Computed values

Task: estimate the HSE06 result for KAc3GeTe3 in R3m.
Answer: calculated least direct gap 0.52 eV and calculated band gap with spin-orbit coupling 0.49 eV